Simulation summary

compound  case  theory  remark  result
Si(100)-(2×1) slab fully Br-capped at the dimers, one Br per dimer atom  etch step (*Si)2(*SiBr)SiBr + HBr(g) → (*Si)2SiBr2 + *SiHBr (HBr breaking the Si-Si dimer bond), cell area 1.18 nm²  r²SCAN+rVV10  this method missed its lab check on barriers  intrinsic activation energy (relative to the adsorbed reactant) 1.98 eV; TS energy relative to separated reactants 1.78 eV; reverse activation barrier, E_a,rev 1.29 eV; overall barrier height, max(E_j − E_i) for state j after state i 1.98 eV
hydrogen-covered germanium (111) surface  reaction SiH2Cl2(g) + H* → SiHCl2* + H2(g) (exchange with a surface group; the two bonds swap partners) at a surface Ge atom, surface supercell of 1.25 nm²  HSE06-D3(BJ)//r²SCAN+rVV10  not checked against measurements  activation barrier from the adsorbed state 2.19 eV; transition state energy with respect to the isolated reactants 1.84 eV; reverse activation energy from the adsorbed products 2.47 eV; effective energy barrier including the desorption step (largest climb from any state to any later state) 2.19 eV
bare Mo(110) surface  reaction BuSH → C4H9S* + H* (BuSH = butanethiol), supercell area of 1.12 nm²  rev-vdW-DF2//r²SCAN+rVV10  r2SCAN+rVV10 missed its lab check on barriers  E_a from the adsorbed state 0.16 eV; TS energy relative to separated reactants -1.70 eV
methylated a-SiO2 (SiOCH model) with 2.8 Si-CH3 and 1.4 OH per nm²  reaction O-H* + Ru(dmbd)(CO)3 → O-Ru(CO)3(dmbd·H)* (Ru(dmbd)(CO)3 = tricarbonyl(2,3-dimethylbutadiene)ruthenium), supercell area of 1.45 nm²  r²SCAN+rVV10  this method missed its lab check on barriers; a lower path may exist; one patch of a glass that a learned potential made; the slab may have a lower form  E_a from the adsorbed state 1.22 eV; TS energy relative to separated reactants 0.53 eV
β-Si3N4(0001) substrate with reactive-site densities of 6.0 NH2/nm² and 6.0 NH/nm²  reaction N-H* + Zr(NMe2)4 → N-Zr(NMe2)3* + HNMe2 (first ligand exchange), surface supercell of 1.50 nm²  rev-vdW-DF2//r²SCAN+rVV10  r2SCAN+rVV10 missed its lab check on barriers  activation barrier from the adsorbed state 0.74 eV; transition state energy with respect to the isolated reactants -0.04 eV; reverse activation energy from the adsorbed products 0.48 eV; effective energy barrier including the desorption step (largest climb from any state to any later state) 0.74 eV
a-Al2O3 (7.2 OH/nm²)  reaction O-H* + MoOCl4 → O-MoOCl3* + HCl at a full inhibitor layer of acetylacetone (enol) (bound by Hacac + OH* → C5H7O2* + H2O; 3.6 per nm²), supercell area of 1.11 nm²  rev-vdW-DF2//r²SCAN+rVV10  not checked against measurements; from a constrained structure, not a true saddle; one patch of a glass that a learned potential made; the adsorbed precursor is ionized, so this holds only at about one per cell; the slab has a lower form  E_a from the adsorbed state 2.10 eV
Si0.5Ge0.5(100) with each Si–Ge dimer capped by OH at Si and H at Ge, alternating sides along the row  etch step (*Ge)2(*GeH)Si(OH) + HCl(g) → (*Ge)2(*GeH)SiCl + H2O(g) (HCl replacing OH), Si site with initial bond lengths Si-O 1.66 Å and Si-Ge 2.39, 2.39, 2.46 Å, breaking the 1.66 Å bond, 1.22 nm² cell  HSE06-D3(BJ)//r²SCAN+rVV10 with a ωB97M-V cluster correction  r2SCAN+rVV10 missed its lab check on barriers; one random arrangement of the alloy  energy barrier from the adsorbed reactants to the transition state 0.80 eV; barrier height relative to the separated reactants 0.40 eV; reverse activation energy relative to the adsorbed products 1.03 eV
a-InGaZnO4 with 6.9 OH/nm²  reaction O-SiH2I* + H2O → O-SiH2(OH)* + HI (co-reactant's ligand exchange; following O-H* + SiH2I2 → O-SiH2I* + HI; the grafted Si is bonded to one O of the surface), surface supercell of 1.16 nm²  RPBE//r²SCAN+rVV10  r2SCAN+rVV10 missed its lab check on barriers; a higher saddle may lie on the way; a lower path may exist; one patch of a glass that a learned potential made  E_a from an intermediate 0.63 eV; transition state energy with respect to the isolated reactants 0.39 eV; reverse activation barrier with an intermediate as starting state 1.25 eV; effective energy barrier including the desorption step (largest climb from any state to any later state) 1.07 eV
hydrogen-terminated 4H-SiC(0001) surface with one H bonded to each topmost Si  reaction Si-H* + Ru(EtCp)2 → Si-Ru(EtCp)* + EtCpH (Ru(EtCp)2 = bis(ethylcyclopentadienyl)ruthenium), supercell area of 0.98 nm²  rev-vdW-DF2//r²SCAN+rVV10  r2SCAN+rVV10 missed its lab check on barriers; a lower path may exist; crowded by its periodic images; on the hexagonally stacked one of this polytype's two terraces; the saddle covers only part of the step; the saddle may be that of another motion  E_a from the adsorbed state 3.28 eV
m-HfO2(-111) surface with mixed hydroxylation, 2.3 bridging and 2.3 terminal OH per nm²  reaction O-H* + Hf(MeCp)2Me(OMe) → O-Hf(MeCp)2Me* + MeOH (first ligand exchange), surface supercell of 1.31 nm²  r²SCAN+rVV10  this method missed its lab check on barriers; a lower path may exist  activation barrier from the adsorbed state 0.61 eV; transition state energy with respect to the isolated reactants -0.98 eV; reverse activation barrier with an intermediate as starting state 0.37 eV; effective energy barrier including the desorption step (largest climb from any state to any later state) 0.61 eV
clean TiN (100) facet  reaction MoOCl4 → MoOCl3* + Cl* at a full inhibitor layer of ethanol (bound by EtOH → C2H5O* + ½ H2; 6.7 per nm²), supercell area of 1.78 nm²  rev-vdW-DF2//r²SCAN+rVV10  not checked against measurements; the adsorbed precursor is ionized, so this holds only at about one per cell  E_a from the adsorbed state 0.91 eV
bare W(110) surface  reaction OMe* + H* → MeOH (ligand's removal by adsorbed hydrogen; following MeOH → OMe* + H*), surface supercell of 1.13 nm²  RPBE//r²SCAN+rVV10  not checked against measurements  E_a 1.65 eV; reverse activation energy from the adsorbed products 0.25 eV; effective energy barrier including the desorption step (largest climb from any state to any later state) 1.65 eV
fluorinated monoclinic ZrO2(-111), with 18.0 F per nm²  etch step HBr(g) → Br (on 1 Zr) + H (on 1 O) (HBr splitting its H-Br bond, starting over Zr and O), 1.33 nm² cell  r²SCAN+rVV10  not checked against measurements; a lower path may exist; a surface atom is also pulled from its site; the surface is metastable, as it has a lower form  energy barrier from the adsorbed reactants to the transition state 1.51 eV; barrier height relative to the separated reactants 1.16 eV; reverse activation barrier 0.28 eV; E_a,overall (largest value of later-state energy minus earlier-state energy) 1.51 eV
bare Ru(0001) surface  reaction Hf(OiPr)4 → Hf(OiPr)3* + OiPr* (Hf(OiPr)4 = tetraisopropoxohafnium), supercell area of 1.57 nm²  optB88-vdW//r²SCAN+rVV10  r2SCAN+rVV10 missed its lab check on barriers; the saddle may be that of another motion  E_a from the adsorbed state 0.56 eV; TS energy relative to separated reactants -2.33 eV
clean Si0.25Ge0.75(001)-(2×1) strained to Si (−3.0%)  reaction PH3(g) → PH2* + H* (dissociative adsorption) at the two atoms of one dimer (bare Si and bare Si), surface supercell of 2.36 nm²  RPBE//r²SCAN+rVV10  r2SCAN+rVV10 missed its lab check on barriers; one random arrangement of the alloy  activation barrier from the adsorbed state 0.68 eV; transition state energy with respect to the isolated reactants 0.10 eV; barrier for the reverse reaction 1.70 eV
bare Pt(111)  reaction Hf(NMe2)4 → Hf(NMe2)3* + NMe2* (dissociative adsorption), 1.07 nm² cell  r²SCAN+rVV10  this method missed its lab check on barriers; a higher saddle may lie on the way; crowded by its periodic images; its electronic state is in doubt; the saddle covers only a later part of the step  activation barrier from the adsorbed state 0.89 eV; transition state energy with respect to the isolated reactants -3.38 eV; barrier for the reverse reaction 0.06 eV